| formula | symmetry | case | theory | result |
|---|---|---|---|---|
| PaBr$_3$ | P$\bar{1}$ | - | r2SCAN+rVV10 | μ$_{0M}$ 0.17 T |
| Sr$_2$PdAu$_3$Zn$_4$ | P$\bar{4}$m2 | - | DFT-r2SCAN | per-atom electron population of the occupied Pd(4d) states 9.7; occupied Pd 4d band centre relative to E$_F$ -2.80 eV; per-atom electron population of the occupied Au(5d) states 9.8; occupied Au 5d band centre relative to E$_F$ -4.94 eV; per-atom electron population of the occupied Zn(3d) states 10; occupied Zn 3d band centre relative to E$_F$ -7.49 eV |
| Cs$_3$SrHg$_2$F$_9$ | P$\bar{3}$m1 | - | DFT-r2SCAN | calculated bandgap 2.7 eV |
| MgIn$_2$GeO$_6$ | R3 | - | DFT-r2SCAN | E$_{hull}$ 42 meV/atom; atomization energy per atom 4.80 eV atom⁻¹; calculated density 6.38 g/cm^3 |
| LaYGe | I4/mmm | - | DFT-r2SCAN | cell volume per atom 29 Å³/atom |
| Sm2Ni3Si5 | Ibam | - | DFT-r2SCAN | imaginary part of the interband dielectric function at 0.5 eV 65; imaginary part of the interband dielectric function at 0.75 eV 44; imaginary part of the interband dielectric function at 1 eV 38; imaginary part of the interband dielectric function at 1.25 eV 28; imaginary part of the interband dielectric function at 1.5 eV 21; imaginary part of the interband dielectric function at 2 eV 18 |
| GaPO4 | Cc | - | DFT-r2SCAN | 46 component of the elastic stiffness tensor in Voigt notation 1.5 GPa |
| Ta$_5$Cu | Cmmm | - | DFT-r2SCAN | calculated bandgap 0.0 eV |
| CoCuSn$_4$ | P4/mmm | - | DFT-r2SCAN | magnetic moment 0.0 μB/atom |
| BaCu3S3 | R-3 | - | DFT-r2SCAN | main component V$_{zz}$ of the EFG tensor at Ba -12.2 ×10²¹ V/m²; quadrupole asymmetry parameter for barium 0.00; magnitude of the Ba quadrupole coupling constant 69.8 MHz; max. NQR freq. (Ba) 34.9 MHz; main component V$_{zz}$ of the EFG tensor at Cu 1.38 ×10²¹ V/m²; quadrupole asymmetry parameter for copper 0.20 |
| Na2ZrBr6 | P-31m | - | r2SCAN + SOC | r2SCAN E$_g$ w/ SOC 3.01 eV |
| AgTi$_3$S$_6$ | R$\bar{3}$ | - | DFT-r2SCAN | per-atom electron population of the occupied Ag(4d) states 9.7; occupied Ag 4d band centre relative to E$_F$ -4.25 eV; per-atom electron population of the occupied Ti(3d) states 2.7; occupied Ti 3d band centre relative to E$_F$ -3.64 eV; per-atom electron population of the occupied S(3p) states 4.6; occupied S 3p band centre relative to E$_F$ -3.78 eV |
| Fe$_3$NiSb$_{12}$ | R$\bar{3}$ | - | DFT-r2SCAN | ΔH$_f$ 0.0 eV atom⁻¹ |
| SrAu$_2$Bi$_4$ | Cmmm | - | r2SCAN+rVV10 | ΔH$_f$ -0.3 eV atom⁻¹ |
| C$_{14}$H$_{15}$BrO$_3$ | P2$_1$ | - | r2SCAN + SOC | hole-band spin splitting 0.00 meV; spin splitting Δ$_{CB}$ 0.00 meV |
| PdSO$_4$ | Cc | - | r2SCAN+rVV10 | ΔH$_f$ -1.1 eV atom⁻¹ |
| Zr$_2$TiNiPd$_3$As$_4$ | Pm | - | DFT-r2SCAN | mean Zr Bader volume 13.7 Å^3; mean Ti Bader volume 10.7 Å^3; mean Ni Bader volume 12.9 Å^3; mean Pd Bader volume 18.3 Å^3; mean As Bader volume 20.8 Å^3 |
| Tl2SrV2O7 | R32 | - | DFT-r2SCAN | cell volume per atom 18 Å³/atom |
| InTi3S6 | P-3m1 | - | r2SCAN+rVV10 | plasma energy 2.63 eV; RMS Fermi velocity 4.17 ×10⁵ m/s; figure of merit ρ$_{0λ}$ 32.7 ×10⁻¹⁶ Ω m²; minimum plasma frequency 0.58 eV; max. plasma freq. 3.19 eV; resistivity–mean free path product along the best axis 22.4 ×10⁻¹⁶ Ω m² |
| ordered GeBr$_{1.5}$Cl$_{0.5}$ | C2/m | - | r2SCAN+rVV10 | calculated bandgap 2.4 eV |
| Mg$_2$Ir$_3$PtSi$_4$ | P$\bar{4}$m2 | - | DFT-r2SCAN | mean Bader charge on magnesium atoms 1.65 e; mean Bader charge on iridium atoms -2.36 e; mean Bader charge on platinum atoms -1.40 e; mean Bader charge on silicon atoms 1.30 e |
| Pd$_3$Pt$_7$ | C2/m | - | DFT-r2SCAN | magnetic moment 0.2 μB/atom |
| Gd3Mg3PtGe2 | P-62m | 155Gd Mössbauer spectrum | DFT-r2SCAN | δ(Gd) relative to the SmPd$_3$ source 0.39 mm/s |
| Ca$_4$GeN$_4$ | P2$_1$/c | - | DFT-r2SCAN | per-atom electron population of the occupied Ge(4s) states 1.0; VBM-referenced center of mass of the occupied Ge 4s partial DOS -9.74 eV; per-atom electron population of the occupied Ge(4p) states 1.3; VBM-referenced center of mass of the occupied Ge 4p partial DOS -3.01 eV; per-atom electron population of the occupied N(2p) states 4.7; VBM-referenced center of mass of the occupied N 2p partial DOS -1.33 eV |